## monoclinic HfO2 with a fluorinated (001) face carrying bridging fluorine at an areal density of 7.6 nm⁻², surface Hf atom (bonded to 4 O and 2 F, and to C of the adsorbate; 1.1 Å below the adsorbate-free surface's top heavy atom) beside intact adsorbed CO, adsorbate coverage of 0.95 per nm²
r2SCAN ΔSCF on r2SCAN+rVV10 geometries results
remark: its lab check passed, but had no case like this; one of several forms of this termination; the surface is metastable, as it has a lower form; its calibration, in a metal, may not carry over; less sure for a transition metal in a compound
Hf 4f7/2 BE (vs. E_vac of the adsorbate-free surface, one-point calibration to experiment): 22.72 eV